Mg2SrN2 (space group P-3m1) (-1.5% uniaxial strain along [1-100]) was studied in OFR2, where its ΔE vs. the undeformed cell equals 1.815 meV/atom and its applied uniaxial stress (σ > 0 for tension) equals -2.670 GPa.

Within AM05, Al3Ga2InSb6 (space group P3m1) (-1% biaxial strain in the (11-20) plane) is found to have a ΔE vs. the undeformed cell of 1.969 meV/atom and an average in-plane stress (tensile positive) of -1.041 GPa.